DFT results

1. Mn2FeCo, (11-20) film, about 7 Å thick: DFT (PBEsol) (remark: doubtful) density of states within about 0.2 eV of the Fermi level 1.279 states/eV per atom, spin polarisation near the Fermi level -4.81 %, largest spin moment on one atom 3.365 μB
2. (11-20)-oriented Pd<sub>2</sub>AsTe surface (P-6m2), thickness t = 9.9 Å: HSEsol (remark: doubtful) density of states within about 0.2 eV of the Fermi level 0.352 states/eV per atom
3. (11-20)-oriented MgSc<sub>2</sub>Pd<sub>4</sub>Sn surface (R-3m), thickness t = 9.1 Å: vdW-DF2 density of states within about 0.2 eV of the Fermi level 0.547 states/eV per atom
4. Hf4AuZnC2 (P-6m2), (11-20) surface, 6.5 Å film: HSE06 hybrid DFT density of states within about 0.2 eV of the Fermi level 0.486 states/eV per atom
5. Zn3In, (001) film, about 8 Å thick, with Pb for the outermost In: DFT-LDA (remark: doubtful) density of states within about 0.2 eV of the Fermi level 0.202 states/eV per atom
6. Ti2Cu3Al (P63/mmc), (10-10) surface, 4.3 Å film: DFT (PBEsol) density of states within about 0.2 eV of the Fermi level 1.048 states/eV per atom, spin polarisation near the Fermi level 17.14 %, largest spin moment on one atom 0.817 μB
7. ZrTi<sub>3</sub>Se<sub>8</sub> (R-3m), freestanding sheet, 1 monolayer: DFT-LDA density of states within about 0.2 eV of the Fermi level 0.174 states/eV per atom
8. V<sub>5</sub>GaAl<sub>2</sub> (I4/mmm): r2SCAN meta-GGA density of states within about 0.2 eV of the Fermi level 0.767 states/eV per atom